r2SCAN+rVV10 gives the band of the bend of CH bonded to two C and Ru (mixed with the C-C stretch of CH bonded to two C and Ru; the highest in wavenumber of 5 such; 2 modes per cell) at the reacting site before the step O-Ru(C5H5)* + H2O + H2O → O-Ru(OH)* + CpH + H2O (earlier: RuCp2 binds at O-H and loses Cp as CpH) on (101) surface of α-cristobalite SiO2 with 4.9 Q³ silanols/nm² (1.6 nm² surface cell) a portion of the band attributable to the stated motion of 56 %.